DFT results

DFT (PBEsol) gives trigonal neodymium aluminum silicide NdAlSi$_2$ (P$\bar{3}$m1) a density of states within about 0.4 eV of the Fermi level of 1.654 states/eV per atom, a spin polarisation near the Fermi level of 81.56 % and a largest spin moment on one atom of 3.199 μB.
SG4 gives triclinic Sn$_2$GeSi$_2$ (P$\bar{1}$) a density of states within about 0.4 eV of the Fermi level of 0.115 states/eV per atom.
r2SCAN+D3(BJ) predicts that V substituting for W in TaWS4 (P-6m2) (1 in 4) has a density of states within about 0.4 eV of the Fermi level of 0.439 states/eV per atom.
DFT (PBEsol) predicts that MgY2Ni (P4/mmm) has a density of states within about 0.4 eV of the Fermi level of 0.781 states/eV per atom.
BLYP gives the neutral Vac$_{Zr}$ defect (8-fold site) in hexagonal zirconium gallium antimonide Zr$_{10}$Ga$_3$Sb$_3$ (P$\bar{6}$2m) (32-atom simulation cell) a density of states within about 0.4 eV of the Fermi level of 0.726 states/eV per atom.
r2SCAN meta-GGA gives orthorhombic PdCuAg$_6$ intermetallic (Fmmm) (remark: doubtful) a density of states within about 0.4 eV of the Fermi level of 0.307 states/eV per atom.
BEEF-vdW gives Ba6Ag5Ga (C2/m) a density of states within about 0.4 eV of the Fermi level of 0.807 states/eV per atom.
MS0 predicts that orthorhombic Fe$_2$Pd$_5$Au intermetallic (Pbam) has a density of states within about 0.4 eV of the Fermi level of 0.740 states/eV per atom, a spin polarisation near the Fermi level of -48.80 % and a largest spin moment on one atom of 3.451 μB.
BEEF-vdW gives a substitutional Au impurity at the Zn site in In2NiRh4Zn (P4/mmm) (site fraction 1/4) a density of states within about 0.4 eV of the Fermi level of 0.737 states/eV per atom, a spin polarisation near the Fermi level of -37.44 %, a net spin moment of the cell of 8.069 μB and a largest spin moment on one atom of 0.911 μB.
DFT-LDA predicts that the Si$_{Al}$ defect in triclinic Ag$_2$AlTeSe$_4$ (P1) (on 1 of 4 sublattice sites) has a density of states within about 0.4 eV of the Fermi level of 0.389 states/eV per atom.
r2SCAN meta-GGA gives Fe substituting for Ag in L12 Pt3Ag (Pm-3m) (1 in 8) a density of states within about 0.4 eV of the Fermi level of 0.811 states/eV per atom, a spin polarisation near the Fermi level of -5.23 %, a net spin moment of the cell of 4.524 μB and a largest spin moment on one atom of 3.616 μB.
HSE06 hybrid DFT gives hexagonal manganese zinc carbide Mn$_2$ZnC (P6$_3$/mmc) a density of states within about 0.4 eV of the Fermi level of 0.297 states/eV per atom, a spin polarisation near the Fermi level of -16.23 % and a largest spin moment on one atom of 2.998 μB.
r2SCAN+D3(BJ) gives the Hf$_{Sc}$ defect (10-fold site) in monoclinic Sc$_2$PdZn$_5$ intermetallic (P2$_1$/m) (on 1 of 8 sublattice sites) a density of states within about 0.4 eV of the Fermi level of 0.417 states/eV per atom.
GFN1-xTB (tight binding) gives the As$_{Se}$ defect in orthorhombic NbW$_3$S$_6$Se$_2$ (Imm2) (on 1 of 4 sublattice sites) a density of states within about 0.4 eV of the Fermi level of 0.607 states/eV per atom.
HSE06 hybrid DFT predicts that Zr3Au2In (P4/mmm) has a density of states within about 0.4 eV of the Fermi level of 0.727 states/eV per atom.
DFT (PBEsol) predicts that the neutral O$_{i}$ defect in tetragonal Sr$_2$Fe$_2$OS$_2$F$_2$ (I4/mmm) (36-atom simulation cell) has a density of states within about 0.4 eV of the Fermi level of 0.409 states/eV per atom, a spin polarisation near the Fermi level of -18.79 % and a largest spin moment on one atom of 2.985 μB.
HSE03 gives the neutral Vac$_{Zr}$ defect (14-fold site) in orthorhombic zirconium platinum nitride Zr$_3$PtN (Cmcm) (30-atom simulation cell) a density of states within about 0.4 eV of the Fermi level of 0.535 states/eV per atom.
DFT (PBEsol) gives monoclinic Fe$_4$Pt$_3$CuNi intermetallic (Cm) a density of states within about 0.4 eV of the Fermi level of 0.831 states/eV per atom, a spin polarisation near the Fermi level of -40.75 %, a largest spin moment on one atom of 2.785 μB and an energy of mixing from Fe4Pt3Ni2 and Fe4Pt3Cu2 in the C2/m structure of -0.331 meV/atom.
DFT (PBEsol) predicts that hexagonal MgCu$_2$In intermetallic (P6$_3$/mmc) has a density of states within about 0.4 eV of the Fermi level of 0.283 states/eV per atom.
vdW-DF2 gives monoclinic zirconium vanadium selenide Zr$_2$VSe$_6$ (C2/m) a density of states within about 0.4 eV of the Fermi level of 0.497 states/eV per atom, a spin polarisation near the Fermi level of 69.08 % and a largest spin moment on one atom of 1.270 μB.
HSE06 hybrid DFT predicts that the In$_{Nb}$ defect in D022 niobium trialuminide (I4/mmm) (In doping level: 20%) has a density of states within about 0.4 eV of the Fermi level of 0.336 states/eV per atom.
DFT (PBEsol) predicts that a neutral Ni-on-Zr antisite in ZrNiInSe3 (Cmcm) (36-atom cell) has a density of states within about 0.4 eV of the Fermi level of 0.590 states/eV per atom.
DFT-LDA predicts that hexagonal tantalum tungsten selenide TaWSe$_4$ (P$\bar{6}$m2) has a density of states within about 0.4 eV of the Fermi level of 0.384 states/eV per atom.
DFT (PBEsol) gives the neutral Vac$_{Ag}$ defect (site 1 of 2) in monoclinic Ag$_2$SnSbTe$_4$ (P2/m) (32-atom simulation cell) a density of states within about 0.4 eV of the Fermi level of 0.365 states/eV per atom.